{"compound": "Si-terminated (210) surface of TiSi (indexed with b < c < a) with a layer of adsorbed I atoms", "system": "periodic surface cell of 0.97 square nanometres", "method": "rev-vdW-DF2", "remark": "not checked against measurements", "mean formation energy per adsorbate (1.0 per nm², against I2(g)) [eV]": -1.60, "mean formation energy per adsorbate (3.1 per nm², against I2(g)) [eV]": -1.65, "mean formation energy per adsorbate (4.1 per nm², against I2(g)) [eV]": -1.67, "mean formation energy per adsorbate (5.1 per nm², against I2(g)) [eV]": -1.57, "mean formation energy per adsorbate (6.2 per nm², against I2(g)) [eV]": -1.52, "mean formation energy per adsorbate (7.2 per nm², against I2(g)) [eV]": -1.47}
{"compound": "atomic H adlayer on Al-terminated θ-CuAl2(001)", "system": "periodic surface cell of 1.46 square nanometres", "method": "RPBE//rev-vdW-DF2", "remark": "not checked against measurements; the surface itself rearranges", "mean formation energy per adsorbate (13.7 per nm², against H2(g)) [eV]": 0.04, "mean formation energy per adsorbate (16.4 per nm², against H2(g)) [eV]": 0.05, "mean formation energy per adsorbate (24.0 per nm², against H2(g)) [eV]": 0.13}
{"compound": "N(ad) layer on Sc/Si-terminated ScSi(010) (cell edges c < a < b)", "system": "periodic surface cell of 1.16 square nanometres", "method": "rev-vdW-DF2", "remark": "not checked against measurements", "mean formation energy per adsorbate (0.9 per nm², against N2(g)) [eV]": -0.95}
{"compound": "adsorbed NH layer on Mo–N-terminated β-phase Mo2N(001)", "system": "periodic surface cell of 1.08 square nanometres", "method": "RPBE//rev-vdW-DF2", "remark": "not checked against measurements; the surface itself rearranges; at best metastable in rev-vdW-DF2", "mean formation energy per adsorbate (13.0 per nm², against NH3(g) and H2(g)) [eV]": 0.78}
{"compound": "cyclopentadienyl adsorbates on the Co/Si-terminated CoSi2(110) surface", "system": "periodic surface cell of 1.21 square nanometres", "method": "rev-vdW-DF2", "remark": "not checked against measurements", "mean formation energy per adsorbate (0.8 per nm², against CH4(g) and H2(g)) [eV]": 4.89, "mean formation energy per adsorbate (1.6 per nm², against CH4(g) and H2(g)) [eV]": 5.03, "mean formation energy per adsorbate (2.5 per nm², against CH4(g) and H2(g)) [eV]": 5.05, "mean formation energy per adsorbate (3.3 per nm², against CH4(g) and H2(g)) [eV]": 5.23, "mean formation energy per adsorbate (4.1 per nm², against CH4(g) and H2(g)) [eV]": 5.64}
{"compound": "Mo5Si3(110)-Si surface carrying an atomic Cl adlayer", "system": "periodic surface cell of 1.01 square nanometres", "method": "r2SCAN+rVV10//rev-vdW-DF2", "remark": "not checked against measurements", "mean formation energy per adsorbate (1.0 per nm², against Cl2(g)) [eV]": -2.64, "mean formation energy per adsorbate (2.0 per nm², against Cl2(g)) [eV]": -2.61, "mean formation energy per adsorbate (3.0 per nm², against Cl2(g)) [eV]": -2.58, "mean formation energy per adsorbate (5.0 per nm², against Cl2(g)) [eV]": -2.39, "mean formation energy per adsorbate (6.0 per nm², against Cl2(g)) [eV]": -2.32, "mean formation energy per adsorbate (7.0 per nm², against Cl2(g)) [eV]": -2.23}
{"compound": "CH on RhAl(110) with mixed Al/Rh termination", "system": "periodic surface cell of 1.01 square nanometres", "method": "optB88-vdW//rev-vdW-DF2", "remark": "not checked against measurements", "mean formation energy per adsorbate (1.0 per nm², against CH4(g) and H2(g)) [eV]": 1.74, "mean formation energy per adsorbate (4.0 per nm², against CH4(g) and H2(g)) [eV]": 1.79, "mean formation energy per adsorbate (5.9 per nm², against CH4(g) and H2(g)) [eV]": 1.99, "mean formation energy per adsorbate (7.9 per nm², against CH4(g) and H2(g)) [eV]": 2.05, "mean formation energy per adsorbate (9.9 per nm², against CH4(g) and H2(g)) [eV]": 2.15}
{"compound": "SiH* on Ru(0001)", "system": "periodic surface cell of 1.02 square nanometres", "method": "rev-vdW-DF2", "mean formation energy per adsorbate (1.0 per nm², against SiH4(g) and H2(g)) [eV]": -1.64, "mean formation energy per adsorbate (5.9 per nm², against SiH4(g) and H2(g)) [eV]": -1.80, "mean formation energy per adsorbate (7.9 per nm², against SiH4(g) and H2(g)) [eV]": -1.77, "mean formation energy per adsorbate (9.8 per nm², against SiH4(g) and H2(g)) [eV]": -1.74, "mean formation energy per adsorbate (11.8 per nm², against SiH4(g) and H2(g)) [eV]": -1.63, "mean formation energy per adsorbate (13.8 per nm², against SiH4(g) and H2(g)) [eV]": -1.35}